Computed values

Formula	Symmetry	System	Functional	Remark	Result	observed
AgAl3	P4/mmm	neutral C interstitial, under -1% of biaxial strain in the (001) plane, 32-atom cell	PBE	-	greatest distance moved by any host atom 0.301 Å	-
CdI2	R3m	-	r2SCAN+rVV10	doubtful: it includes the strain energy of another functional's geometry	formation energy from the elements -0.96 eV atom⁻¹	CdI2 (CdI2 type, P-3m1): formation enthalpy = -203 kJ/mol, or -0.701 eV/atom
rhombohedral Sn2Si3Ge5	R3m	gallium-for-tin substitution (Ga_Sn) (site 2 of 2), 25% Ga	PBEsol	-	calculated E_gap (HOMO-LUMO) 0.000 eV	-
L10 NiFe	P4/mmm	(110) surface, 7.1 Å film	PBEsol	doubtful: it includes the strain energy of another functional's geometry	surface energy σ 2.77 J/m^2	-
alpha-MoSi2	-	(001) surface plane, 11.7 Å film	PBEsol	-	nearest-neighbor distance averaged over all atoms 2.544 Å; slab thickness d between the centres of the outermost atoms 10.21 Å; minimum nearest-neighbour distance 2.499 Å	-
rock-salt AlN	-	sulfur-for-nitrogen substitution (S_N), 1 in 27	LDA	doubtful	total spin magnetic moment of the cell 0.000 μB; highest spin magnetic moment among all atomic sites 0.000 μB	-
hexagonal Ce2NiSi3	P-6m2	(11-20) surface plane, 4.0 Å film	PBEsol	-	surface energy σ 1.63 J/m^2	-
perovskite KNiF3	Pm-3m	neutral Ni vacancy, 40-atom cell	r²SCAN	-	mean radial shift ⟨Δr⟩ of the defect's first neighbours (negative if inward) 0.193 Å; greatest distance moved by any host atom 0.193 Å	-